DFT results

Within rVV10, C24H12B2N4S4 in P-1 (at 0.5 GPa) (remark: without LO-TO splitting) is found to have a highest optical phonon frequency at Γ of 3135 cm^-1.
IrTaGe in P-42m was studied in DFT (PBEsol), where its mean density of states in a window of roughly ±0.4 eV centred on E_F equals 0.252 states/eV per atom, its G_H equals 72.78 GPa, its Young's modulus E in the Hill approximation equals 194.6 GPa, its C11 equals 285.7 GPa, its C12 equals 160.7 GPa and its C13 equals 154.8 GPa.
Within optPBE-vdW, Be2Mg3Se2Te3 in Imm2 is found to have a conduction-band effective mass of 0.22 m_0.
Within SevenNet-l3i5 (machine-learned potential), Ag2Au7 in P-31m is found to have an average volume per atom of 18 Å³/atom.
PbAu2Ag in Cmc21 (-0.75% biaxial strain in the (100) plane) was studied in DFT (PBEsol), where its largest Ag–ligand distance in the first coordination shell equals 3.373 Å and its strain perpendicular to the (100) plane equals 1.730 %.
Co2PdSi4 in R-3m was studied in MACE-MPA-0 (machine-learned potential), where its average volume per atom equals 14 Å³/atom.
Within r2SCAN meta-GGA, ordered In0.75Al0.25Sb0.25P0.5As0.25 in Ima2 (-2% biaxial strain in the (001) plane) is found to have an average volume per atom of 27 Å³/atom.
SiGe3N4O2 in P1 (+1.5% biaxial strain in the (001) plane) was studied in HSE06 hybrid DFT, where its average volume per atom equals 14 Å³/atom.